Calculated properties

According to DFT-r2SCAN, a neutral missing carbon atom (next to 3 Si and 1 Sn) in Sn₂Si₄C₃Ge₃ (P1, no. 1) (supercell of 24 atoms) has a N(E) within ~0.4 eV of E_F of 0.134 states/eV per atom.

At the AM05 level, a chromium atom occupying a manganese lattice site in Yb₂MnSe₄ (I4₁/amd, no. 141) (substituted fraction x = 1/4) (remark: doubtful: it includes the strain energy of another functional's geometry) shows a substitution energy E_sub of 1.30 eV.

At the MACE-MPA-0+D3(BJ) (machine-learned potential) level, Cu substituting for Sn (site 2 of 5) in Sn7ZnO8 (Amm2) (1 in 14) shows a substitution energy E_sub of 1.97 eV.

According to r2SCAN+SOC, Ti6VMoC6N2 (Pm) (remark: doubtful: it includes the strain energy of another functional's geometry) has a mixing enthalpy with respect to R3m Ti₃MoC₃N and R3m Ti₃VC₃N of -0.528 meV per atom.

According to r2SCAN+D4, Cd2ZnSSe2 (P3m1) has a volume of 25.3 Å^3/atom.

At the MACE-MPA-0 (machine-learned potential) level, a tungsten atom occupying a tantalum lattice site in TaPtZn₂ (P4mm, no. 99) (substituted fraction x = 1/8) shows a substitution energy E_sub of 0.68 eV.

At the DFT-r2SCAN level, antifluorite Mg₂C shows an isotropic shear modulus μ (Hill approximation) of 88.56 GPa, a Young's modulus (Voigt–Reuss–Hill average) of 204.3 GPa, a c11 of 300.2 GPa, a c12 of -2.68 GPa, a c44 of 60.88 GPa and a polycrystalline Poisson's ratio ν (Hill average) of 0.153.

At the r2SCAN+SOC level, Ba₃Ag₄Sn₂ (C2/m, no. 12) shows a N(E) within ~0.2 eV of E_F of 0.526 states/eV per atom.

At the DFT (LDA) level, a bromine atom occupying a tellurium lattice site (next to 3 Hf) in HfSnSe₂Te₂ (P3m1, no. 156) (substituted fraction x = 1/8) shows a N(E) within ~0.4 eV of E_F of 0.351 states/eV per atom.

According to DFT-HSE06, the (100) surface of YMn2Ge2 (I4/mmm) (7.8 Å film) has a N(E) within ~0.2 eV of E_F of 0.378 states/eV per atom, a DOS spin polarization near E_F of 2.98 % and a largest local magnetic moment (spin contribution) of 3.882 μB.

According to PET-OMat-S (machine-learned potential), MoW3Cr9 (R3m) has an isotropic shear modulus μ (Hill approximation) of 69.79 GPa, a Young's modulus (Voigt–Reuss–Hill average) of 190.8 GPa, a largest normal-mode wavenumber at the simulation cell's Brillouin-zone center of 381.9 cm-1, a mixing enthalpy with respect to R3̄m W₄Cr₉ and R3̄m Mo₄Cr₉ of 0.852 meV per atom, a polycrystalline Poisson's ratio ν (Hill average) of 0.367 and a longitudinal acoustic velocity (polycrystalline average) of 5.525 km s⁻¹.

At the DFT-PBEsol level, a (100) slab of Ir₃RhIn₄ (I4/mmm, no. 139) (4.6 Å thick film) (remark: doubtful) shows a N(E) within ~0.2 eV of E_F of 0.966 states/eV per atom.

At the TM level, MgAl₂Se₃S (Cm, no. 8) shows a volume of 23.8 Å^3/atom.

According to DFT-r2SCAN, NbW₂CN₂ (Amm2, no. 38) has a N(E) within ~0.4 eV of E_F of 0.294 states/eV per atom.

According to DFT-PBEsol, ScRhAs (P6̄2m, no. 189) (remark: without LO-TO splitting) has a highest phonon wavenumber at q = 0 (without LO–TO splitting) of 278 cm-1.

At the HSE06+D3 level, a two-dimensional crystal of Mg₂Al₂Se₅ (P3̄m1, no. 164) (2-layer) shows a conduction band minimum below the vacuum level of 3.22 eV.